Calculated properties

Within r²SCAN, an O atom (bonded to 3 In; 2.56 Å from the defect) at interstitial H (charge +1; as a hydroxyl; nearest metals In at 2.7 Å, In at 2.7 Å, In at 2.8 Å, In at 2.9 Å and In at 3.0 Å) in In-Ga-O in the amorphous phase (In:Ga at. ratio 3:1) (remark: such values missed their lab check; a learned potential made the glass; includes a lasting rearrangement of the glass) is found to have a ¹⁷O quadrupolar coupling constant C_Q of 4.17 MHz and an electric-field-gradient (EFG) asymmetry η of 0.20.
Within optB88-vdW//rev-vdW-DF2, the reaction Ni(dmap)2* → Ni(CH3N(CH3)CHCH(CH3)O)(dmap)* + H* on Ni/Si-terminated NiSi(111) precovered with 1.3 dmap per nm² (1.54 nm² cell, dmap: 1-dimethylamino-2-propoxide) (remark: the same calculation in rev-vdW-DF2 missed its lab check on clean surfaces' barriers; further bonds break past the saddle) is found to have a reaction barrier measured from the adsorbed reactant of 1.75 eV and a transition-state energy relative to the gas-phase reactant of -2.93 eV.
Within dielectric-dependent r²SCAN hybrid on r²SCAN geometries, interstitial Mn at the perfect 60° dislocation in Si [Fd-3m] (Burgers vector 1/2⟨110⟩, line along ⟨110⟩, glide plane (111), core structure: glide set, with a 5/7 ring and its core atoms paired along the line, one defect per 15.4 Å of line) (remark: the same calculation in r2SCAN missed its lab check) is found to have a defect–dislocation binding energy for q = +1, positive for attraction of 0.71 eV.
Within HSE06, a platinum atom occupying an indium lattice site in InP (charge +1, spin 1, about Cs symmetry, nucleus: Pt with 4 P at 2.32 to 2.36 Å, part of the defect and with the most spin) (remark: the ground state is unsure) is found to have a local spin population from Voronoi analysis of 0.596 electrons, a Ns↑ − Ns↓ in the atom's PAW sphere of -0.003 electrons, a local p-channel spin population (PAW-sphere projection) of 0.031 electrons and an integrated d spin density inside the atomic PAW sphere of 0.418 electrons.
amorphous InGaZnO4 containing an Cl_i defect (site-averaged) was studied in HSE06 + transition-state theory with r²SCAN prefactors (remark: a learned potential made the glass; not checked against measurements; a lower hop is often missed; one hop doesn't show how mobile it is), where its log10 Γ for the lowest-barrier hop of Cl to another site, Γ in s⁻¹, q = -1, 100 °C equals -3.7, its log10 Γ for the lowest-barrier hop of Cl to another site, Γ in s⁻¹, q = -1, 250 °C equals 1.0 and its log10 Γ for the lowest-barrier hop of Cl to another site, Γ in s⁻¹, q = -1, 400 °C equals 3.6.
SrO in the rock-salt structure with Ba occupying 1 of the 16 Sr sites in the cell (stress-free, space group Im-3m) was studied in r²SCAN+rVV10 (remark: not checked against measurements), where its normalized projection of the VBM onto O atoms equals 0.88, its normalized projection of the VBM onto Ba atoms equals 0.06, its normalized projection of the VBM onto Sr atoms equals 0.06, its fractional contribution of strontium to the conduction band edge equals 0.93 and its fractional contribution of barium to the conduction band edge equals 0.05.
the gas-phase reaction Cu(Me-amd) + H2O → Cu(OH) + HMe-amd (Me-amd: N,N'-dimethylacetamidinato) was studied in PBE0-D3(BJ) (remark: not checked against measurements), where its molar reaction entropy Δ_rS_m at 298 K and 1 bar equals 19 J/(mol K).
The reaction Zr(NMe2)3* + F* + HNMe2(g) → Zr(NMe2)4* + HF(g) at a top Zr atom (originally bonded to 6 F) on ZrF4 (amorphous) (cell area 1.39 nm²) was studied in HSE06-D3(BJ)//r²SCAN+rVV10 (remark: not checked against measurements; a state may be metastable; one site of one small amorphous model), where its reaction energy of the ligand's uptake equals 2.06 eV.
the reaction Ti(N(CH3)2)2Cl2* → Ti(N(CH3)2)Cl2* + N(CH3)2* on Al-terminated Al3Ti(110) precovered with 5.0 C2H5 per nm² (A = 1.4 nm²) was studied in RPBE//rev-vdW-DF2 (remark: the barrier may be too high, as the path starts above the reactants' lowest state; the saddle has no imaginary mode on a rigid slab; the program warned about an electronic state; the layer rearranges into a higher form than its reference, and a lower one may exist; it binds differently on the clean surface), where its difference in gas-referenced transition-state energy between the covered and clean surfaces (covered − clean) equals 3.92 eV.
Within harmonic transition-state theory on r²SCAN+rVV10//rev-vdW-DF2, the reaction H2O2* → OOH* + H* on Ir(111) precovered with 1.9 hfac per nm² (1.61 nm² cell, hfac: hexafluoroacetylacetonate) (remark: the same calculation in rev-vdW-DF2 missed its lab check on clean surfaces' barriers; the barrier may be far too high, as the path may not begin at the reactant's lowest pose; any barrier to entering the layer is left out; only an estimate, as no saddle converged; may be too fast, as any rise to the separated fragments isn't counted; a reactant or product has no intact minimum; further bonds break past the saddle) is found to have a decadic logarithm of the reactive sticking coefficient at 300 °C in the absence of blocking by the layer of -0.1.
Within ωB97M-V/C-PCM//B3LYP-D4, oxidation of the Si-H bond of Si(OSiH3)2(SiH3)-H by H2O2 in aqueous NH3-containing solution, Si(OSiH3)2(SiH3)-H modelling native SiOx on Si (stepwise oxidation mechanism, with 3 additional explicit waters, etchant as a preformed complex at 1 M) (remark: this method missed its lab check; probably too high, as this functional overestimates saddles with a long O-O bond) is found to have a Gibbs energy at 25 °C of the second activated complex (formation of H–O, scission of Si–H and O–O, transfer of hydrogen) taking the separated reactants as zero of 89.4 kJ mol⁻¹.
A Zn atom (bonded to 5 O; 3.86 Å from the defect) at an O vacancy holding one H (charge +1; as H on metal; the missing O was bonded to 3 Ga; nearest metals Ga at 1.7 Å, Ga at 2.7 Å, Ga at 2.8 Å, Ga at 3.1 Å and Ga at 3.4 Å) in Ga-Zn-O in the amorphous phase (Ga:Zn at. ratio 5:1) was studied in LAK on r²SCAN geometries (remark: such values missed their lab check; a learned potential made the glass), where its nuclear quadrupole coupling constant C_Q of ⁶⁷Zn equals -11.2 MHz.
V_Si near the Si3N4/Si(111) interface (0.7 Å into Si from interface 1, site bonded to 1 N and 3 Si) was studied in TASK (remark: one site in one model; shallow levels aren't counted; a nearby site is lower; a lower state of another sort isn't counted; the defect moves or rebonds away from this site; includes a wider rearrangement of the stack), where its stable charge state at the Si VBM equals 2 e and its q(EF = EC), Si equals -1 e.
Within r²SCAN+rVV10 + harmonic transition-state theory on rescaled r²SCAN geometries and vibrations, P migration by the interstitial mechanism in NbAl3 [I4/mmm] (in the fastest direction, within the (001) plane, under 1 bar of P2, as if the solution stayed dilute and no compound formed) (remark: not checked against measurements) is found to have a base-10 logarithm of the permeability in atoms per meter per second at 100 °C of -33.2, a base-10 logarithm of the permeability in atoms per meter per second at 400 °C of -10.5 and a base-10 logarithm of the permeability in atoms per meter per second at 800 °C of 0.2.
the gas-phase insertion RuOF4 + SiCl2 → RuO(SiCl2F)F3 was studied in r²SCAN-D4 on a saddle from the learned potential OrbMol-v2 (remark: not checked against measurements; DFT didn't confirm this saddle), where its singlet TS electronic energy with respect to the isolated reactants equals -11.7 kJ mol⁻¹.
A complex of a vacant nitrogen site and a zirconium atom occupying an aluminum lattice site in AlN (charge 0, spin 1, about Cs symmetry, nucleus: Al with 4 N at 1.87 to 1.90 Å, 5.31 Å from the atom with the most spin, mean of 2 alike) was studied in PBEsol on HSE06 geometries, where its ²⁷Al CQ equals 1.80 MHz and its local spin population from Voronoi analysis equals 0.007 electrons.
CH3CH2O on Rh(111) at an initial Cp coverage of 1.9 nm⁻² (A = 1.57 nm²) was studied in RPBE//rev-vdW-DF2 (remark: the same calculation in rev-vdW-DF2 missed its lab check on clean surfaces), where its ΔEf (vs. CH4(g), H2O(g), H2(g)) equals 2.60 eV.
A vacant silicon site in zircon-type HfSiO4 (charge +2, spin 2, about Cs symmetry, nucleus: Si with 5 O at 1.65 to 1.86 Å, part of the defect, 3.28 Å from the atom with the most spin) was studied in PBEsol on HSE06 geometries (remark: a lower, rearranged state exists; the state is in doubt; the isotropic part lacks core polarization), where its ²⁹Si isotropic hf coupling (Axx + Ayy + Azz)/3 equals 9.60 MHz and its ²⁹Si dipolar hyperfine coupling T (A∥ = a_iso + 2T) equals -0.09 MHz.
1L PbSnSSe (SnS-type, top Sn/Se, bottom Pb/S) (polar distortion along zigzag, clamped to the polar-phase lattice constants) was studied in r²SCAN+rVV10 (remark: not checked against measurements), where its energy relative to the polar phase equals 4.40 meV per 4-atom cell.
Al on La's site next to Ge on La's site in hexagonal La2O3 [P-3m1] (in its lowest form at each charge) was studied in r²SCAN (remark: depends on the cell's size; not checked against measurements), where its lowest principal value of the elastic dipole tensor for q = -3, EF = E_VBM (positive = expansive) equals 0.8 eV, its elastic dipole P_mid (intermediate eigenvalue, positive for outward expansion of the crystal), charge -3, EF = VBM equals 11.5 eV and its largest eigenvalue of the defect force-dipole tensor at charge -3, with the Fermi level at the valence band edge (positive when the defect expands the lattice) equals 12.6 eV.
Within harmonic transition-state theory on RPBE//rev-vdW-DF2, the reaction Ti(N(CH3)2)2Cl2* → Ti(N(CH3)2)2Cl* + Cl* on Si-terminated C49-TiSi2(021) (axes a < c < b) (remark: no saddle, as the path falls straight to the products) is found to have a log10 kb (s⁻¹ per site, unit coverages) at 300 °C of 7.0 and a log10 of the reactive sticking coefficient at 300 °C of -14.7.
the solution-phase oxidation by HO2⁻ of the Si–Ge linkage in Si(OH)3–Ge(SiH3)3 (a cluster mimicking SiGe, with water as solvent) (stepwise oxidative pathway, 1 M etchant, 3 added explicit waters) was studied in B3LYP-D4/C-PCM (remark: this method missed its lab check; another path, with a much lower barrier, may be taken instead; ωB97M-V's barriers for Ge and SiGe are far above those from measured etch rates), where its rise in G at 25 °C evaluated between the same two points as the ωB97M-V barrier equals 31.5 kJ mol⁻¹.
Within LC-ωPBE-D3(BJ)/SMD//B3LYP-D4, H3PO4 attack on a SiF3-OSiF3 cluster representing SiO2 with Si–O bond rupture in aqueous medium (with 3 extra explicit water molecules and 1 M etchant, via an associative route) (remark: this method missed its lab check) is found to have a Gibbs free energy barrier at 25 °C (largest rise from the reactants or any preceding minimum) of 40.3 kJ mol⁻¹ and a log10 of the reaction rate per bond in 1/s from the Eyring equation at 25 °C with 1 M etchant of 5.7.
the reaction Pt(CH3)3(Cp)* → Pt(cyclo[CCHCHCHCH])(CH3)3* + H* on Pt(111) was studied in optB88-vdW//rev-vdW-DF2 (remark: this method puts whole depositions too far uphill; an adsorbate's ring lies on the surface, and has nearly left its metal; a pose with a barely broken bond is lower), where its ΔrE for separately adsorbed species equals -1.46 eV.
the reaction Ru(C6H6)(tmm)* → Ru(C6H6)* + tmm* on Ru(0001) precovered with 3.1 tmm per nm² (1.59 nm² cell, tmm: trimethylenemethane) was studied in harmonic transition-state theory on RPBE//rev-vdW-DF2 (remark: only an estimate, as no saddle converged; may be too fast, as any rise to the separated fragments isn't counted), where its decadic logarithm of the reactive sticking coefficient at 300 °C in the absence of blocking by the layer equals -70.9.
Within r²SCAN, interstitial Au in amorphous Ru70Ta30 (starting positions at the largest voids, after relaxation, mean over sites) (remark: a learned potential made the glass) is found to have a net Bader charge on Au at the saddle point of the lowest-barrier jump of -0.88 e, a volume of the Bader basin of Au at the easiest hop's saddle of 19.1 Å³, a magnetic moment of Au at the easiest hop's saddle of 0 μ_B and a minimum Au–neighbour separation at the saddle point of the most facile hop of 2.56 Å.
The reaction Si-CH3 + CH3OH → Si-OCH3 + CH4 of one molecule with one Si-CH3 bond in organosilicate glass (SiCOH) with one methyl group to three Si (modelled as Si30C10O55H30) (at one 1.83 Å bond picked as typical, with the attacked Si bonded to O at 1.61, O at 1.62, O at 1.64 and C at 1.83 Å, and the leaving C to 3 H and 1 Si at angles of 110°, 111° and 112° to the bond) was studied in r²SCAN on r²SCAN+rVV10 geometries (remark: the same calculation in r2SCAN+rVV10 missed its lab check on reaction energies; the glass is a bond-switching model), where its ΔE_rxn (vs. free molecule + empty glass, by-product removed to the gas phase, negative = favourable) equals -1.20 eV.
the transition state for inward diffusion of F at Ti5Si3(0001) with mixed Si/Ti termination (F coverage 10.4 nm⁻² (5 per cell), least strongly bound atom between its lowest-energy surface and subsurface (depth ≤ 2.15 Å) sites, others stay on the surface) was studied in rev-vdW-DF2, where its z(F) − z(top atoms of clean surface) equals 0.56 Å, its shortest F–Ti distance equals 1.94 Å, its F–F separation to the closest fluorine atom equals 2.38 Å, its distance between F and its nearest F neighbour in the adsorbed layer equals 2.38 Å and its q_Bader(F) equals -0.78 e.
Within DD-PBE0 + transition-state theory with r²SCAN prefactors, H at an interstitial site in amorphous In-W oxide (In:W = 5:1 at. ratio) (165-atom cell, configuration 1) (remark: a learned potential made the glass; the activation energy is too high, to judge by measurements on In-Ga-Zn oxides) is found to have an activation energy of the defect's diffusivity at charge +1, 100 to 400 °C of 1.32 eV and a log10 of the Arrhenius prefactor of the diffusivity in cm²/s for charge +1 between 100 and 400 °C of -1.3.
OH on Sb's site in free-standing monolayer antimonene (buckled honeycomb) was studied in HSE06 (remark: depends on the cell's size; not checked against measurements), where its formation energy when neutral (from O2 gas, H2 gas and solid Sb) equals -0.82 eV and its E_f^neutral (μ_Sb from the monolayer, other species from the elements) equals -0.76 eV.
polar Pca2₁ HfO2 with cation-site fractions of 3.12% Mg and 3.12% Mo (fully relaxed, one Hf30MgMoO64 special quasirandom structure (SQS), single-domain, x_1 along the long axis and x_3 along P, with P referenced to fluorite) was studied in r²SCAN+rVV10 (remark: not checked against measurements), where its piezoelectric modulus d33 equals -2.0 pm/V, its piezoelectric modulus d31 equals -4.3 pm/V, its piezoelectric modulus d32 equals -1.8 pm/V, its piezoelectric modulus d15 equals -3.3 pm/V, its piezoelectric modulus d24 equals 7.1 pm/V and its clamped-film piezoelectric coefficient d33,f along c equals -3.75 pm/V.
A complex of a silicon atom occupying an yttrium lattice site and an aluminum atom occupying an yttrium lattice site in bixbyite Y2O3 (charge 0, spin 1/2, on the Y site with 6 O at a mean 2.28 Å and the Y site with 6 O at a mean 2.28 Å, about C1 symmetry, nucleus: O with 4 Y at 2.23 to 2.29 Å, 4.26 Å from the atom with the most spin) was studied in DD-PBE0 on HSE06 geometries (remark: this charge is never the stable one), where its isotropic ¹⁷O hyperfine constant A_iso equals -17.7 MHz, its ¹⁷O anisotropic HFCC A_aniso (A∥ = A_iso + 2A_aniso) equals -3.44 MHz, its electric quadrupole interaction constant eQV_zz/h of O-17 equals -1.03 MHz and its local spin population from Voronoi analysis equals 0.067 electrons.